Computed values

rev-vdW-DF2 predicts that the reaction N2H4* + Cl* → NH2NH* + HCl* on Ir(111) precovered with 7.8 Cl per nm² (1.03 nm² cell) (remark: this method missed its lab check on clean surfaces' barriers; the barrier may be too high, as the path starts above the reactants' lowest state; the layer rearranges into a higher form than its reference, and a lower one may exist; the search may have missed a lower arrangement of the layer) has a reverse activation barrier from the separately adsorbed products of 0.30 eV.
r²SCAN predicts that cubic BAs [F-43m] (isotropic in-plane tensile strain, (110) orientation, out-of-plane lattice spacing optimized) has a lowest phonon frequency at 14% biaxial strain (small-supercell wavevectors, translational modes excluded, negative if imaginary) of 4.07 THz.
HSE06-D3(BJ)//r²SCAN+rVV10 with a CCSD(T) cluster correction gives the etch step (*Ge)3GeH + MeOH(g) → (*Ge)3Ge(OCH3) + H2(g) (MeOH replacing H) on Ge(111), with one H on each top Ge atom (1.25 nm² cell) (remark: r2SCAN+rVV10 missed its lab check on barriers) an E_act (adsorbed reactants → TS) of 1.96 eV, a transition-state energy relative to the separated reactants of 1.76 eV, an activation energy of the reverse reaction starting from the adsorbed products of 1.94 eV and an overall energy barrier (largest increase from any state to a subsequent one, including desorption) of 1.96 eV.
G0W0@ωB97X-D3(BJ)//ωB97X-D3(BJ) predicts that gaseous Ru(CO)(PF3) (name: carbonyl(trifluorophosphine)ruthenium) (remark: not checked against measurements; a ground state's spin is unsure) has an ionisation energy of occupied level 1, counted from the highest, degenerate levels grouped of 7.3 eV, an ionisation energy of occupied level 2, counted from the highest, degenerate levels grouped of 8.7 eV, an ionisation energy of occupied level 3, counted from the highest, degenerate levels grouped of 10.0 eV, an ionisation energy of occupied level 4, counted from the highest, degenerate levels grouped of 13.1 eV, an ionisation energy of occupied level 5, counted from the highest, degenerate levels grouped of 15.3 eV and an ionisation energy of occupied level 6, counted from the highest, degenerate levels grouped of 15.4 eV.
ωB97M-V/SMD//B3LYP-D4 predicts that the intermediate in the aqueous oxidation of the Si-Si bond of SiH-Si at a corner of a ten-atom cage cut from silicon and capped with H, as on a (111) face (a cluster model of silicon) by ClO⁻ (3 further explicit waters, etchant at 1 mol/L, multistep oxidation; at this point: with the bond whole) has a Si–Si(leaving group) Wiberg bond index of 0.92, an intrinsic atomic orbital partial charge on the central silicon atom of -0.01 e and a leaving-silicon IAO charge of 0.48 e.
r²SCAN predicts that Rh_i in amorphous Si2N2O (q = +3, midgap Fermi level, mean over the most stable site in each supercell) (remark: not checked against measurements; a learned potential made the glass; the guest binds to a flaw of the glass in some cells) has a formation energy in the Rh-rich limit (bulk Rh reference) of 7.94 eV and a solution energy relative to an isolated Rh atom of 2.53 eV.
r²SCAN+rVV10//rev-vdW-DF2 predicts that the reaction Ti(N(CH3)2)Cl* → TiCl* + N(CH3)2* on Si/Ti-terminated Ti5Si3(0001) (remark: this method puts whole depositions too far uphill; run without spin, with rev-vdW-DF2's change with spin added; the program warned about an electronic state) has an energy change of the surface reaction, each species adsorbed on its own of -0.05 eV.
r²SCAN predicts that a Zn atom (with a share of the trapped electrons; neighbours O at 1.99, 2.03 and 2.18 Å; nearest metal In at 2.72 Å; 1.41 Å from the defect) at an O vacancy (charge 0; the missing O was bonded to 2 In and 2 Zn; nearest metals Zn at 1.4 Å, In at 1.8 Å, Zn at 2.3 Å, In at 3.1 Å and Zn at 3.2 Å) in amorphous In-Ga-Zn oxide (In:Ga:Zn = 1:3:2) (remark: a learned potential made the glass) has an additional s electron count in the atom's sphere compared with its defect-free value of 0.05.
PBE0-D3(BJ)/SMD//B3LYP-D4 predicts that the aqueous cleavage of the Si-N bond of Si(CH2SiH3)(OH)2-NHSiH3 (a cluster model of SiCN) by HF with H3PO4 (3 further explicit waters, etchant at 1 mol/L, its parts already together, associative path) (remark: this method missed its lab check) has a reactant-complex free energy at 25 °C, referenced to the free reactants of 15.5 kJ mol⁻¹, a relative Gibbs energy of TS1 (Si-F bond forming and H transfer, 25 °C, separated reactants taken as zero) of 45.2 kJ mol⁻¹, a ΔG(separated reactants → intermediate adduct) at 25 °C of -6.0 kJ mol⁻¹, a Gibbs free energy of TS2 (Si–N bond cleavage) relative to the separated reactants at 25 °C of 1.7 kJ mol⁻¹ and a relative Gibbs energy of the post-reaction complex (25 °C, separated reactants as zero) of -59.7 kJ mol⁻¹.
harmonic transition-state theory on rev-vdW-DF2 gives the surface reaction AlH2F_ads → AlH2_ads + F_ads on RuAl(110), Al/Ru termination (remark: this method missed its lab check on barriers) a decadic logarithm of the forward rate coefficient in s⁻¹ at 200 °C of -3.2, a decadic logarithm of the forward rate coefficient in s⁻¹ at 300 °C of -0.5, a decadic logarithm of the forward rate coefficient in s⁻¹ at 400 °C of 1.4, a log10(k_rev/s⁻¹) at 300 °C, per site at unit coverages of 12.9 and a log10 of the reactive sticking coefficient at 300 °C of 0.0.
r²SCAN gives yttrium incorporated on the carbon sublattice in orthorhombic Si2CN4 [Aea2] a d_min(Y–N), q = +3 of 2.34 Å, an off-center displacement of Y (charge state +3) of 2.25 Å, a d_min(Y–N), q = +2 of 2.19 Å, an off-center displacement of Y (charge state +2) of 2.44 Å, a d_min(Y–N), q = +1 of 2.15 Å and an off-center displacement of Y (charge state +1) of 2.36 Å.
r²SCAN molecular dynamics gives the recoil ejection of ZnF from the surface of amorphous InGaZnO4 slab, bare before O was replaced by 2 F at 7.7 per nm² (kick along the outward normal to the group ZnF as a whole with ligands that it shared with its neighbours, which has 1 Zn-O, 3 Zn-F and 1 F-Ga bonds to the surface and whose Zn lies 1.01 Å below the highest atom, 1.16 nm² cell at 0 K, one trajectory after a recoil of 7.113 eV, the departing fragment being the kicked atoms with any ligands that hung on them, less any that have broken away) (remark: may be off, as the trajectory didn't conserve energy well; a learned potential made the glass) a magnetic moment within the departing fragment's atomic spheres at 147.83 fs of 0.00 μB, a magnetic moment within the departing fragment's atomic spheres at 188.89 fs of 0.00 μB and a magnetic moment within the departing fragment's atomic spheres at 227.89 fs of 0.00 μB.
HSE06 predicts that osmium incorporated on the titanium sublattice in rutile TiO2 [P42/mnm] (charge +2, spin 1, about C2h symmetry, nucleus: O with 1 Os at 1.90 Å and 2 Ti at 2.07 Å, 1.9 Å from the atom with the most spin, mean of 2 alike) has a smallest-magnitude principal value of the ¹⁷O hyperfine tensor of 4.16 MHz, a principal component of A(¹⁷O) with the second-largest magnitude of 6.24 MHz, a principal component of A(¹⁷O) with the largest absolute value of -12.6 MHz and an A_iso^core(¹⁷O) of 3.37 MHz.
HSE06 gives O-site N near the a-Al2O3/a-InGaZn4O7 interface (z = 6.4 Å into a-InGaZn4O7 (z = 0 at interface 1), bonding neighbors: 1 Ga, 1 In, 2 Zn) (remark: one site in one model; a metastable level; the glass itself may hold the carrier; a nearby site is lower; a lower state of another sort isn't counted; includes a wider rearrangement of the stack; not converged with the cell's size; this method missed its lab check; includes rebonding) a ΔQ (+5/+4) of 13.3 amu^½ Å.
r²SCAN on HSE06 geometries predicts that the complex formed by fluorine incorporated on the oxygen sublattice and nitrogen incorporated on the oxygen sublattice in ordered Hf0.5Zr0.5O2 [Pc] (polar orthorhombic phase, Hf and Zr in alternate (001) planes, charge -1, spin 1/2, on the O site with 1 Hf and 2 Zr at a mean 2.11 Å and the O site with 2 Hf and 2 Zr at a mean 2.19 Å, about C1 symmetry, nucleus: Zr with 7 O at 2.08 to 2.21 Å, 3.31 Å from the atom with the most spin) (remark: hardly checked against measurements for such a metal; the orbital term is left out, and may be large; the isotropic part lacks core polarization; in a test radical the isotropic part was over 25% off the all-electron value) has a ⁹¹Zr dipolar hyperfine term T (A∥ = a_iso + 2T) of -3.75 MHz.
r²SCAN+rVV10 predicts that the etch step (*Si)2(*SiCl)SiCl + CF3(g) → (*Si)(*SiCl)SiCl(CF3) + *Si• (CF3• breaking the Si-Si back bond) on Si(100)-(2×1), with one Cl on each dimer atom (1.18 nm² cell) has a final-state length of the newly formed Si–C bond of 1.97 Å.
HSE06 gives Al on Si's site next to S on O's site in α-quartz SiO2 [P3221] (charge 0, spin 1/2, about C1 symmetry, nucleus: S with 1 Si at 2.12 Å and 1 Al at 2.33 Å, part of the defect and with the most spin) (remark: the isotropic part lacks core polarization) an isotropic hyperfine parameter a for ³³S of 20.7 MHz and a ³³S axial hyperfine coupling constant b (where A∥ = a + 2b) of 82.5 MHz.
r²SCAN predicts that nitrogen incorporated on the oxygen sublattice in cubic Y2O3 (spin magnetic moments of 0 and 1 μB in charge states +1 and 0, respectively) (remark: one charge is never the lowest (negative U); the spin is unsure; the carrier changes its orbital on the way; one vibration describes it poorly; from an extrapolated curve; such barriers missed their lab check, and real ones can be far lower) has a classical e⁻ capture barrier (CCD curve crossing, q_initial = +1) of 0.00 eV.
RPBE//rev-vdW-DF2 predicts that the reaction Sc(Me-amd)3* → Sc(Me-amd)2* + Me-amd* on Al/Sc-terminated Al3Sc(111) precovered with 2.0 Me-amd per nm² (2.03 nm² cell, Me-amd: N,N'-dimethylacetamidinate) (remark: the layer rearranges into a higher form than its reference, and a lower one may exist; it binds differently on the clean surface) has a change in apparent activation energy relative to the clean surface, both measured from the gas phase of 3.26 eV.
r²SCAN+rVV10 gives a single aluminum adatom on tungsten (110) subjected to 3% in-plane biaxial compression (remark: this method missed its lab check on metal adatoms) an adsorption energy relative to the free atom (negative = bound) of -4.115 eV.
r²SCAN predicts that Li diffusion along the Σ5 (310)[001] symmetric tilt grain boundary in fcc Rh (remark: this method missed its lab check; may depend on the cell's width) has an Em of the Li interstitial/interstitialcy along [001] of 1.57 eV and an Em of the Li interstitial/interstitialcy along [1-30] of 1.16 eV.
RPBE//rev-vdW-DF2 gives one more I atom on CoSi(100) with Co/Si termination and 6.0 I per nm² already adsorbed (1.17 nm² surface supercell) (remark: the same calculation in rev-vdW-DF2 missed its lab check on clean surfaces) an E_ads (negative if bound) of -0.52 eV and an E_ads − E_ads(clean surface), positive if weaker of 1.67 eV.
r²SCAN gives an O atom (bonded to 3 Ga; 2.66 Å from the defect) at an O vacancy with one H 2.1 Å away (charge -1; as H on metal; the missing O was bonded to 3 Ga; the metals nearest to the vacant site are Ga at 1.5 Å, Ga at 1.7 Å, Ga at 2.5 Å, Ga at 3.5 Å and Zn at 3.5 Å) in amorphous Ga-Zn oxide (Ga:Zn = 5:1) (remark: such values missed their lab check; a learned potential made the glass; metals trap two of the electrons) an electric quadrupole coupling constant C_Q of the O-17 nucleus of 4.91 MHz and a quadrupole asymmetry parameter η of 0.82.
PBEsol gives non-polar orthorhombic (Pbcn) ZrO2 with Se on 3.12% of the anion sites (stress-free, Zr32O62Se2 cell) (remark: not checked against measurements) an energy relative to the polar orthorhombic Pca2_1 phase of 67.5 meV per formula unit.
RPBE on r²SCAN geometries predicts that palladium incorporated on the aluminum sublattice in trigonal Ni2Al3 [P-3m1] (most stable of the symmetry-inequivalent sites) (remark: not checked against measurements) has a heat of solution of palladium (references: bulk Pd and bulk Al) of 0.78 eV.
HSE06 ΔSCF on r²SCAN+rVV10 geometries gives an N atom (bonded to 2 C and Si, and to La of the surface) of intact adsorbed SiMe3(NMe2) on unfunctionalized (0001) face of hexagonal La2O3 (surface concentration Γ = 0.83 nm⁻²) (remark: not checked against measurements; a little less sure, as it converged slowly) a N 1s core-level shift (CLS) from the N site with 2 C and one Si as nearest neighbors in an isolated DMATMS molecule of -0.13 eV.
RPBE//rev-vdW-DF2 gives the reaction Mo(CH2CHCH2)Cp(CO)2* → Mo(CH2CHCH2)Cp(CO)* + CO* on Mo(111) (remark: this method puts whole depositions too far uphill; an adsorbate's ring lies on the surface, and has nearly left its metal) an energy change of the surface reaction, each species adsorbed on its own of -0.38 eV.
r²SCAN predicts that diffusion of the pair of substitutional Mg and a vacancy on Si sites along the (112)[1-10] symmetric tilt grain boundary in C11b MoSi2 (remark: not checked against measurements) has a defect segregation energy with respect to bulk MoSi2 (negative = bound) of -2.33 eV.
r²SCAN-D4//ωB97X-D3(BJ) predicts that the gas-phase dissociative ionization e⁻ + BCl(NMe2)2 → BCl(NMe2) + NMe2⁺ (rearranged) + 2 e⁻ (remark: not checked against measurements) has an Eth (thermochemical, 0 K) of 10.34 eV.
HSE06 predicts that the complex formed by nitrogen incorporated on the oxygen sublattice and nitrogen incorporated on the oxygen sublattice in zircon-type HfSiO4 (charge -1, spin 1/2, about C1 symmetry, nucleus: N with 1 Si at 1.70 Å and 2 Hf at 2.14 to 2.24 Å, part of the defect and with the most spin) (remark: this charge is never the stable one) has a smallest-magnitude principal value of the ¹⁴N hyperfine tensor of -12.1 MHz, a ¹⁴N principal hyperfine coupling constant (middle by magnitude) of -13.3 MHz, a principal ¹⁴N hyperfine coupling constant of largest magnitude of 91.7 MHz and a core-polarization contribution to the ¹⁴N isotropic hyperfine coupling constant of -34.7 MHz.
LC-ωPBE-D3(BJ)/SMD//B3LYP-D4 gives the aqueous cleavage of the B-N bond of B(NH2)2-NHB(NH2)2 (a cluster model of boron nitride) by water (3 additional explicit water molecules, pure water, associative mechanism) (remark: this method missed its lab check) a reactant-complex free energy at 25 °C, referenced to the free reactants of 15.9 kJ mol⁻¹, a Gibbs free energy of the first transition state (B-O bond formation) relative to the separated reactants at 25 °C of 95.9 kJ mol⁻¹, a relative free energy ΔG of the adduct IM1 at 25 °C (separated reactants taken as zero) of 12.3 kJ mol⁻¹, a Gibbs energy ΔG of the 2nd intermediate (addition complex) relative to the infinitely separated reactants at 25 °C of 39.0 kJ mol⁻¹, a free energy of adduct intermediate IM3 with respect to the isolated reactants at 25 °C of 30.9 kJ mol⁻¹ and a TS4 Gibbs energy ΔG referenced to the separate reactants at 25 °C (B–N bond rupture) of 36.7 kJ mol⁻¹.
TASK on r²SCAN geometries gives BP (F-43m) with Ge on 3.12% of the B sites (1.3×10²¹ cm⁻³) (periodic array of neutral dopants, at the undoped r2SCAN lattice, no spin-orbit coupling) (remark: not checked against measurements) a Fermi level position above the CBM (pristine host, same electron density, compensating jellium) of 0.318 eV.